Simulation summary

Within HSE06-D3(BJ) on r2SCAN+rVV10 geometries, a single H2S molecule on suspended single-layer h-BN containing a one-ring, six-atom vacancy with 6 singly H-terminated edge atoms (at the transition state for passing through) is found to have a computed Γ-point band gap (72-atom sheet supercell) of 5.52 eV.